DFT results

tetragonal V5FeSi2 (space group P-4m2) by r²SCAN => bulk modulus 194 GPa
orthorhombic YAu4In (space group Cmmm) by r²SCAN => bulk modulus 112 GPa
hexagonal Th7Ir3 (space group P6_3mc) by r²SCAN => bulk modulus 80 GPa
orthorhombic Hf5In (space group Cmmm) by r²SCAN => bulk modulus 106 GPa
trigonal MgScSe2 (space group P-3m1) by r²SCAN => bulk modulus 76 GPa
orthorhombic BaMg2Pd (space group Cmcm) by r²SCAN => bulk modulus 33 GPa
tetragonal TiRh4Zn2In (space group P4/mmm) by r²SCAN => bulk modulus 196 GPa
tetragonal Na4SnS4 (sodium tetrathiostannate) (space group P-42_1c) by r²SCAN => bulk modulus 26 GPa